Computed values

At the DFT (PBEsol) level, PtNiGe2 [Pmn21] (under uniaxial strain of +3% in the [001] direction) shows a Fermi-level density of states of 0.379 states/eV per atom.
According to DFT (PBE), Ba2CoS2Br2 [I4/mmm] (ferromagnetic) has a mean density of states in a window of roughly ±0.4 eV centred on EF of 0.569 states/eV per atom, a spin polarisation in the vicinity of the Fermi level of -80.10 % and a maximum spin magnetic moment on a single atom of 1.884 Bohr magnetons.
According to GLLB-SC, Cd4PTe2Br [Pmm2] (+2.4% uniaxial strain along [100], other dimensions held) has a hole conductivity effective mass (directional harmonic mean) of 0.372 m_0.
According to DFT (PBEsol), YAl3InN5 [Imm2] has a conduction-band effective mass of 0.43 m_0.
According to SCAN, Sc2PtPd [Fm-3m] has a mean density of states in a window of roughly ±0.2 eV centred on EF of 0.566 states/eV per atom and an avg. Fermi velocity vF of 6.595 10⁵ m/s.
According to DFT (PBEsol), Au2CuSn3 [P63/mmc] has a mean atomic volume of 21.0 A^3/atom.
At the DFT (PBE) level, zinc metastannate [R3c] (+3% equibiaxial strain in (0001), other strain components zero) (remark: doubtful) shows a static relative permittivity of 24.7.
According to DFT (r2SCAN), MnP-type chromium phosphide has a mean density of states in a window of roughly ±0.2 eV centred on EF of 0.736 states/eV per atom.